Calculated properties

Compound & Symmetry & Case & Functional & Result \\
\hline
Ag$_{2}$HgSiSSe$_{3}$ & Cm & - & PBEsol & Hill-averaged shear modulus G$_{H}$ 14.25 GPa; VRH-averaged elastic modulus E 39.03 GPa; ν$_{VRH}$ 0.370; longitudinal sound velocity v$_{l}$ (polycrystalline) 3.350 km/s; speed of sound (shear waves, polycrystal) 1.522 km/s \\
CaMnCoP2 & I-4m2 & - & r²SCAN & lowest zone-center optical phonon frequency (negative if imaginary) 182.1 1/cm \\
NaPt$_{2}$Te$_{3}$ & R$\bar{3}$m & - & vdW-DF2 & atomic volume 31.2 Å³ per atom \\
SrTaPt & P4/nmm & - & WC & atomic volume 25.1 Å³ per atom \\
BaBi$_{2}$O$_{4}$ & C2/m & (100) plane strained biaxially by +2.4% & HSE06+D3(BJ) & theoretical minimum vertical band gap 3.665 eV; E(ε) − E(0) 5.397 meV atom⁻¹; mean in-plane stress (negative in compression) 1.895 GPa \\
Li2SiS3 & Cmc21 & at 2 GPa & r²SCAN+D3(BJ) & static dielectric constant κ 6.4 \\
La$_{3}$O$_{2}$S & P$\bar{3}$m1 & keeping the La$_{3}$N$_{2}$S lattice & r²SCAN & phonon-induced electrical resistivity parallel to the basal plane at 300 K 68.39 micro-ohm cm; phonon-limited electrical resistivity ρ$_{c}$ at 300 K 38.99 micro-ohm cm; electron-phonon coupling strength λ 0.695; electronic mean free path at T = 300 K 3.855 nm \\
Cu$_{2}$FeI$_{4}$ & I$\bar{4}$2m & - & TASK & net magnetic moment μ 0.00 μB per atom \\
Zn2Ag2Al & I4/mmm & - & PET-MAD-S 1.6 (machine-learned potential) & Hill-averaged shear modulus G$_{H}$ 21.73 GPa; VRH-averaged elastic modulus E 60.22 GPa; single-crystal elastic constant C11 143.8 GPa; single-crystal elastic constant C12 59.98 GPa; single-crystal elastic constant C13 66.45 GPa; single-crystal elastic constant C33 118.2 GPa \\
Rh$_{2}$Cu$_{3}$ & R$\bar{3}$m & - & HSE03 & bulk modulus K 178 GPa \\
VRh$_{2}$Ga & P4/mmm & - & AM05 & heat of formation -0.56 eV/atom \\
Zr$_{3}$C$_{2}$ & C2/m & - & PET-MAD-S 1.6 (machine-learned potential) & bulk modulus K 135 GPa \\